Computed values

Compound; Space group; System; Theory; Remark; CBM effective mass [m0]
O1-NiO2; P-3m1; +1.6% uniaxial strain along [1-100]; r2SCAN+rVV10; doubtful; 0.76
C4 Cl3 Co1 Ge1 O4; R3, no. 146; same cell size and shape as C4Cl3CoO4Sn; LDA+U; -; 3.66
Al3 Ga1 In1 P5; R3m, no. 160; (0001)-plane biaxial strain: +3.6%; LDA; -; 0.14
cubic PbHfO3; -; -; optB88-vdW; -; 0.28
Cd1 I6 K2 Sn1; R3, no. 146; (0001)-plane biaxial strain: -1%; r2SCAN; -; 0.36
C7H4BrNO; P21; -; r2SCAN+D3(BJ); doubtful; 6.13
Na4HClBr2; P2/m; -; r2SCAN; -; 0.59
GaB3N4; Imm2; -; GFN1-xTB (tight binding); doubtful: it relaxed to a cell whose proportions differ from the given one's by over 8%; 1.14
C-type Lu2Si2O7; -; -; r2SCAN; -; 0.48
Ga1 Na1 S1 Te1; Ima2, no. 46; under 4.5 GPa pressure; r2SCAN; -; 0.30
H6 Na1 Pb1 Rh1; F-43m, no. 216; -; SCAN; -; 0.48
C2 N4 O4 S3; C2/c, no. 15; -; SCAN+rVV10; -; 3.36
LiScO2; R-3m; -; TASK; -; 1.43
Cu2 Hg1 S2 Se1 Si1 Te1; Cm, no. 8; -; r2SCAN+D3(BJ)+SOC; doubtful; 0.24
Al6 S1 Se3 Te2; P3m1, no. 156; (0001)-plane biaxial strain: -2%; r2SCAN+D3(BJ); -; 0.46
C30H12S4; P-1; -; mBEEF; doubtful; 2.18
In3Al3P4As2; P3m1; -; PBEsol+D3; -; 0.09
SrAg2S2; I41/amd; -; r2SCAN; -; 0.28
In4AlP2Sb3; C2; +3.6% shear strain between [001] and [010]; HSE06; -; 0.06
C4H7I2NS2; Cc, no. 9; under 10 GPa pressure; HSE06+D3(BJ); -; 2.10
Be1 Se2 Te1 Zn2; P3m1, no. 156; (10-10)-plane biaxial strain: +2.25%; r2SCAN; -; 0.15
alpha-UH2O4; -; (100)-plane biaxial strain: +3%; TASK; -; 5.02
Be2Hg3S4Se; Imm2; -; MS-PBEl; -; 0.13
C10H6I2N2O4; P-1, no. 2; -; mBEEF; doubtful; 5.72
C10H8I2N2Pt; C2/c, no. 15; under 6 GPa pressure; r2SCAN+D3(BJ); doubtful; 2.48
monoclinic Ba2BiTaO6; -; -; BLYP; -; 0.48
O5 Pb2 Sc2; P4/mmm, no. 123; -; HSE06; -; 0.28
C1 Cl3 F3 Ge1; C2/m, no. 12; -; r2SCAN+rVV10+SOC; doubtful; 2.20
Cd5OSe4; I-4m2; -; mTASK; -; 0.15
BaYLiTe3; Cmcm; -; TASK; -; 0.44
O3 Pb1 Ti1; Amm2, no. 38; -; HSE06; -; 0.81
H6 Mn1 Na1 Rb1; F-43m, no. 216; -; WC; -; 2.32